Calculated properties

According to DFT-PBE, a neutral missing Sb atom (VSb) (next to 1 Al and 3 B) in BAlSb$_2$ (space group R3m, #160) (28 atoms per supercell) has a density of states within about 0.4 eV of the Fermi level of 0.217 states/eV per atom.
According to rSCAN, a (110) slab of zincblende MgSe (t$_{film}$ = 6.3 Å) has an electron affinity of 3.10 eV.
According to DFT-PBEsol, Zr3Si2GeN8 (space group C2) (remark: doubtful: it includes the strain energy of another functional's geometry) has an energy of mixing from Zr3Ge3N8 and Zr3Si3N8 in the C2 structure of -37.18 meV/atom.
At the DFT (LDA) level, RhCo2Pt3 (space group P4/mmm) shows a density of states within about 0.2 eV of the Fermi level of 1.439 states/eV per atom, a spin polarisation near the Fermi level of -17.44 % and a largest spin moment on one atom of 1.823 μB.
According to DFT-PBE, Si$_{10}$GeCSn$_8$ (space group P1, #1) has a formation energy of 0.21 eV/atom.
At the optB88-vdW level, MoWO5 (space group Pm) shows a density of states within about 0.4 eV of the Fermi level of 0.333 states/eV per atom.
At the DFT-r2SCAN level, the (11-20) surface of Mg2Zn3S5 (space group R3m) (5.8 Å film) shows an ionization energy of 6.34 eV.
At the DFT (LDA) level, neutral Te on the Ga site (site 4 of 4) in ordered GaTe<sub>0.25</sub>Se<sub>0.25</sub>S<sub>0.5</sub> (space group P3m1) (32-atom cell, chemical potentials of the pure elements) (remark: doubtful: it includes the strain energy of another functional's geometry) shows a formation energy of 2.90 eV.